DFT results

PBE run on AlGa3In4N8 (Pm) finished: CBM effective mass = 0.07 m_e
PBEsol run on CdPbS2O6 (Pm), (001)-plane biaxial strain: +1.5%, cell clamped out of plane finished: CBM effective mass = 1.14 m_e
LDA run on Al4Se3S (P3m1) finished: CBM effective mass = 0.69 m_e
LDA run on Th2N2Se (I4/mmm) (remark: doubtful) finished: CBM effective mass = 0.62 m_e
LDA run on AlIn2ScO6 (R3) finished: CBM effective mass = 0.31 m_e
vdW-DF-cx run on AlGaN2 (Cm) finished: CBM effective mass = 0.24 m_e
LDA run on ZnSrF4 (P4/mmm) finished: CBM effective mass = 0.47 m_e
PBEsol run on InGaO3 (R3c), -1% biaxial strain in the (10-10) plane finished: CBM effective mass = 0.18 m_e
WC run on Na2SiO3 (Cmc21), -1% biaxial strain in the (010) plane finished: CBM effective mass = 0.47 m_e
AM05 run on Mg4NSbCl2 (I-4m2) finished: CBM effective mass = 0.17 m_e
PBE run on BAl2P2As (Imm2) (remark: doubtful) finished: CBM effective mass = 0.34 m_e
LDA+U run on TaPbSbO6 (F-43m) finished: CBM effective mass = 0.36 m_e